crystal, case, functional, height of the iridium atom over the uppermost atoms of the pristine surface [Å], off-center displacement of Ir [Å], d_min(Ir–Si) [Å], d_min(Ir–Ni) [Å], Bader net atomic charge Q(Ir) [e], maximal displacement magnitude among host atoms [Å]
substitutional Ir at the Ni site 5.0 Å below the Ni/Si-terminated NiSi(010) surface, axes b < a < c, rev-vdW-DF2, -4.95, 0.04, 2.35, 2.69, -1.59, 0.12